Simulation summary

We ran HSE on rhombohedral Br8 Co2 Cs1 Hg1 (space group R-3, No. 148) and found that its computed band gap is 0.00 eV.